First-principles data

PBEsol gives PtAl₂ (amorphous) (quenched from the melt) (remark: a learned potential made the glass) a typical Pt–Pt nearest-neighbor distance of 2.91 Å, a typical interatomic distance from platinum to the closest aluminum of 2.48 Å and a typical Al–Al nearest-neighbor distance of 2.72 Å.